Task: estimate the r2SCAN+U result for Ni(O2)F (C2221) (at 300 K).
Answer: third-order anharmonic force in classically sampled thermal configurations as a percent of the harmonic force 17, percentage contribution of four-phonon processes to the scattering of heat-carrying phonons 25 and percentage of κ_lat carried by phonon coherences 20

Task: estimate the HSE06 with spin–orbit coupling result for electrons in AcOBr (P4/nmm).
Answer: largest ratio of power factor to scattering time at 600 K with a thermopower of at least 100 μV/K in magnitude 8.6 ×10¹⁰ W/(m K² s) and largest ratio of power factor to scattering time at 900 K with a thermopower of at least 100 μV/K in magnitude 18 ×10¹⁰ W/(m K² s)